Calculated properties

Compound, System, Functional, Remark, Result
In0.125Al0.875N/AlN (substrate: AlN(0001)), -, HSE06 + spin-orbit coupling, -, electron barrier from the first layer into the second 0.869 eV; calculated first layer's gap 4.462 eV; calculated second layer's gap 5.636 eV
Ge(001)–Ta2AlC interface, -, r2SCAN, -, interface energy 0.95 J/m²
F-terminated diamond(111)–Ta2B interface, -, r2SCAN with HSE06 band edges, this method failed its lab check, electron barrier 0.26 eV; hole barrier 5.04 eV
Mg replacing Ge or Si at the interface between Si0.5Ge0.5 and the Si(110) substrate, 1.19×10¹⁴ cm⁻², r2SCAN, another sort of site lies lower; the alloy is an ordered stand-in, segregation energy (from the interior of Si) -0.46 eV; segregation energy (from the interior of Si0.5Ge0.5) 0.03 eV; partition energy (inside Si0.5Ge0.5 less inside Si) -0.49 eV
HfO2(011) [Pbca]/Al(111) interface, -, r2SCAN+rVV10, this method missed its lab check, static permittivity of the film's bulk crystal along the normal 19.6; electronic permittivity of the film's bulk crystal along the normal 4.79
InGaP2(100) [zincblende (110)]/Ge(110) stack, -, r2SCAN+rVV10 with HSE06 band edges, not checked against measurements, valence offset (film less substrate) -0.95 eV; conduction offset (film less substrate) 0.16 eV
α-Ga2O3(11-20)–Tl interface, -, r2SCAN with HSE06 band edges, this method failed its lab check, electron barrier 1.77 eV; hole barrier 2.86 eV
Ta2Se(001)/GaSe(0001) [P63/mmc] interface, -, r2SCAN+rVV10, this method failed a lab check: work of separation, work of separation 0.36 J/m²
H as an interstitial at the interface of PtSi(110) on Si(111), 1.3×10¹⁴ per cm², HSE06, another sort of site lies lower; a lone dopant may differ; an idealized interface; the same calculation in r2SCAN failed its lab check, electron barrier 0.70 eV; hole barrier 0.45 eV
MoS2 on Cu2WS4, -, r2SCAN+rVV10 with HSE06 band edges, -, electron barrier from the lower sheet into the upper -0.289 eV
Co2B(110)/monoclinic HfO2(11-1) interface, -, r2SCAN+rVV10, this method failed a lab check: work of separation, work of separation 1.82 J/m²
KI(110)/B6As(10-11) stack, -, r2SCAN+rVV10 with HSE06 band edges, -, valence offset (film less substrate) -0.69 eV; conduction offset (film less substrate) 0.63 eV
Pca21 HfO2(110) on Fm-3m Au(110), -, r2SCAN+rVV10, an idealized interface; this method failed its lab check, inverse interface capacitance with relaxed ions 1.6 m²/F; added equivalent oxide thickness with relaxed ions 0.6 Å
GaAs/In0.1875Ga0.8125As0.5625P0.4375 on GaAs(001), -, HSE06 + spin-orbit coupling, -, electron barrier from the first layer into the second 0.060 eV; hole barrier from the first layer into the second 0.158 eV; calculated first layer's gap 1.304 eV; calculated second layer's gap 1.522 eV
V2B3 on Ge(111), -, r2SCAN, -, interface energy 1.75 J/m²
Li as an interstitial at the interface of GaAs on Ge(001), 1.55×10¹⁴ per cm², HSE06, -, segregation energy (from the interior of Ge) -0.11 eV; segregation energy (from the interior of GaAs) -0.27 eV; partition energy (inside GaAs less inside Ge) 0.16 eV
V(110)/ZrO2(111) (baddeleyite structure) interface, -, r2SCAN+rVV10, this method failed a lab check: a work of adhesion's change between two substrates, work of separation 2.49 J/m²; work of adhesion (at most twice the metal's surface energy) 2.49 J/m²; contact angle 99 degrees
Se in place of Si at the interface of C54-TiSi2(111) on Si(001), 1.12×10¹⁴ per cm², r2SCAN, an idealized interface; this method failed its lab check, segregation energy (from the interior of Si) -1.94 eV; segregation energy (from the interior of C54-TiSi2) -0.73 eV; partition energy (inside C54-TiSi2 less inside Si) -1.22 eV; shift of the electron barrier (doped less clean) 0.02 eV
Ba3SnO(110)/LaRu2(110) interface, -, r2SCAN+rVV10, -, work of separation 1.49 J/m²; shortest distance across 2.86 Å; contact potential -1.53 eV
Ta(100)/GaSe monolayer junction, -, r2SCAN+rVV10 with HSE06 band edges, "the sheet didn't stay whole; this method failed a lab check: a barrier's change between two contacts, against spectra", electron barrier 1.876 eV; hole barrier 1.112 eV
a-Al0.9Hf0.1O1.55 gate dielectric on GaAs, -, dielectric-dependent PBE0, a learned potential made the glass; this method failed its lab check, calculated insulator gap 7.107 eV
Lu3Ni on amorphous ZrO2, -, r2SCAN, a learned potential made the glass; this method failed a lab check: effective work function on HfO₂, effective work function 3.589 eV
Nb4O5(100)/Ni2B(101) interface, -, r2SCAN+rVV10, -, work of separation 3.88 J/m²; shortest distance across 1.89 Å; contact potential -0.69 eV
F-43m ZnSe(110) on F-43m YNiBi(110), -, r2SCAN+rVV10 with HSE06 band edges, -, valence offset (film less substrate) -1.32 eV; conduction offset (film less substrate) 0.81 eV